Computed values

Task: estimate the r2SCAN+rVV10 result for YbPb2P2 (R-3m).
Answer: states at Fermi level with spin-orbit coupling 0.32 per eV per atom

Q: What does r2SCAN+rVV10 give for La4SbP2 (Cmcm)?
A: The states at Fermi level with spin-orbit coupling is 0.62 per eV per atom.

Q: What does r2SCAN+rVV10 give for tetragonal Cs<sub>2</sub>YbCdBi<sub>2</sub> (No. 115)?
A: The states at Fermi level with spin-orbit coupling is 0.39 per eV per atom.

Task: estimate the r2SCAN+rVV10 result for orthorhombic Ba<sub>7</sub>TeSe<sub>5</sub> (No. 63).
Answer: states at Fermi level with spin-orbit coupling 0.29 per eV per atom

Q: What does r2SCAN+rVV10 give for Rb2IrBr5Cl (I4mm)?
A: The states at Fermi level with spin-orbit coupling is 0.07 per eV per atom.

Q: What does r2SCAN+rVV10 give for rhombohedral Sb<sub>2</sub>Po<sub>2</sub>S (No. 166)?
A: The states at Fermi level with spin-orbit coupling is 0.003 per eV per atom.

Task: estimate the DFT-r2SCAN result for tetragonal Sc<sub>4</sub>NiBi<sub>2</sub> (No. 140).
Answer: states at Fermi level with spin-orbit coupling 0.18 per eV per atom

Q: What does DFT-r2SCAN give for orthorhombic La<sub>2</sub>YbNiPt<sub>2</sub>Pb<sub>3</sub> (No. 38)?
A: The states at Fermi level with spin-orbit coupling is 1.00 per eV per atom.